Simulation summary

Crystal & Method & Remark & Result \\
\hline
Re(0001) on a ScPO4(100) substrate & r²SCAN+rVV10 with HSE06 band edges & - & electron Schottky barrier 2.17 eV \\
tetragonal PtS(101) with a body-centered cubic Mo(100) overlayer & r²SCAN+rVV10 & this method failed a lab check: work of separation & ideal work of separation 3.30 J/m2 \\
NbN(100)/monolayer PbI2 contact & r²SCAN+rVV10 & the sheet didn't stay whole & work of separation without relaxation 0.791 J/m2; interfacial separation d_int 3.098 angstrom; WF of the contact 3.246 eV; sheet-induced vacuum level shift 0.944 eV \\
tetragonal AgAlS2(110) with an orthorhombic Sr2Sn(001) overlayer & r²SCAN+rVV10 & - & ideal work of separation 1.11 J/m2; shortest nearest-neighbour distance across the interface 2.72 angstrom; interfacial dipole -1.64 eV \\